| Crystal | Space group | System | Functional | Result |
|---|---|---|---|---|
| Ga2AsSb | P1 | Cd substituting for Ga (site 4 of 4), 1 in 16 | r2SCAN | lattice constant a 4.152 Å; lattice constant b 7.254 Å; lattice constant c 7.292 Å; mean distance from the doped site to its 4 nearest neighbours 2.702 Å; change in volume per atom 0.985 % |
| Ir1 Rh2 Zn3 Zr3 | P31m, trigonal | - | TASK | density of states within about 0.4 eV of the Fermi level 0.653 states/eV per atom |